| Crystal | Space group | Theory | 400–700 nm absorption cross section per volume of a sphere in water in the small-particle limit [μm²/μm³] | 700–1350 nm absorption cross section per volume of a sphere in water in the small-particle limit [μm²/μm³] |
|---|---|---|---|---|
| monoclinic Al4Pd2Zr3 | C2/m, monoclinic | r2SCAN | 16 | 5.7 |